We ran PBEsol on perovskite-phase SrTiO3 ((001) film at 0% biaxial strain, space group Cc, pseudocubic axes a ≤ b, single domain at 0 K and fixed strain) (remark: the same calculation in r2SCAN+rVV10 missed its lab check; a very soft mode makes the permittivity uncertain normal to the film; functionals disagree on how polar it is; the cell is polar, so this may be a frozen ferroelectric's response; its symmetry isn't settled; omits the quantum motion that keeps real SrTiO3 non-polar) and found that its smallest eigenvalue of the static dielectric tensor is 142, its second-largest eigenvalue of the total (electronic + ionic) dielectric tensor is 277 and its largest eigenvalue of the static dielectric tensor is 329.